- body-centered cubic gold: PBEsol total density of states (TDOS) at EF 0.286 states/eV per atom, average electron speed at the Fermi level 14.03 10⁵ m/s, stiffness matrix element C11 165.1 GPa, stiffness matrix element C12 175.1 GPa, stiffness matrix element C44 70.59 GPa
- AgSi₄ (space group Fmmm): LDA density of states N(E) averaged over approximately EF ± 0.4 eV 0.333 states/eV per atom